DFT results

Crystal & System & Functional & Remark & Shortest Ru-Ru distance within the cluster [Å] & Net Bader charge on the cluster [e] & Adhesion energy against the free cluster frozen in this shape (positive if bound) [eV] \\
\hline
cluster of 2 Ru atoms on the 2×1-reconstructed Si(100) surface with one Cl adsorbed on each dimer atom & lowest form found, including any reaction with the surface & r²SCAN+rVV10 & an atom lies within the surface; the lowest form lies wholly beneath the top layer; it reacts with the surface, and a lower structure may well be missing & 3.03 & -1.95 & 9.65 \\